Computed values

1. tetragonal TaNbW6 (space group P4/mmm): MACE-MPA-0 (machine-learned potential) shear modulus (Hill average) 130.0 GPa, Young's modulus (Hill average) 346.9 GPa, elastic constant C11 511.0 GPa, elastic constant C12 296.8 GPa, elastic constant C13 235.3 GPa, elastic constant C33 572.9 GPa
2. hexagonal MgZr6Sn (space group P-6m2): PET-OMAD-S (machine-learned potential) shear modulus (Hill average) 38.63 GPa, Young's modulus (Hill average) 101.6 GPa, elastic constant C11 138.4 GPa, elastic constant C12 74.79 GPa, elastic constant C13 58.69 GPa, elastic constant C33 164.8 GPa